First-principles data

A15 trivanadium silicide (space group Pm-3n)
functional: WC
remark: doubtful: the average over energy may be far from the value at the Fermi level itself, and can even change the other way
density of states within about 0.2 eV of the Fermi level: 1.541 states/eV per atom

MnZn4S5 (space group P3m1)
functional: DFT-r2SCAN
net magnetic moment: 0.5 μB/atom

LiInSn2As4 (space group I-4), at 3 GPa
functional: DFT-PBE
mean electron effective mass: 0.05 m_e

tetragonal ordered Zr0.5Ti0.5O2 (space group P-4m2), under an applied pressure of 8 GPa
functional: DFT-PBEsol
change in volume: -3.967 %